Simulation summary

| Crystal | Case | Functional | Remark | Result |
|---|---|---|---|---|
| amorphous Si3N4 with 4.3 NH2 and 4.3 NH per nm² | reaction N-H* + SiMe3(NMe2) → N-SiMe3* + HNMe2 (first ligand exchange), 1.16 nm² cell | r2SCAN+rVV10 | its edge-sharing tetrahedra may be unusually reactive; one patch of a glass that a learned potential made | change in zero-point energy from the separated reactants to the separated products 0.05 eV |
| gallium antimonide | point defect B(Sb), charge -2, no free-carrier scattering, 1e20 defects/cm³ | r2SCAN + T-matrix and Boltzmann transport | this method missed its lab check on dopants that give free carriers; the defect's scattering is probably a little low | k_L (T = 200 K) 30.9 W/m·K; k_L (T = 400 K) 17.5 W/m·K; k_L (T = 600 K) 11.9 W/m·K |